Computed values

Compound	System	experiment	Method	Result
rocksalt yttrium antimonide	-	a = 6.165 Å (NaCl type), density 5.97 g/cm³ (cubic)	r2SCAN	a-axis lattice constant 6.212 Å; ρ 5.837 g/cm^3; mean nearest-neighbour (NN) spacing 3.106 Å; closest atom–atom distance 3.106 Å
Ga2TeS	Cd dopant on a Ga site (next to 1 Ga and 3 Te) in a sheet, 1 of 18 replaced	-	r2SCAN	a-axis lattice constant 3.825 Å; thickness t measured between outermost atomic centres 5.117 Å; ⟨d⟩ from the doped site to its 4 NNs 2.738 Å; relative change in area per atom -1.503 %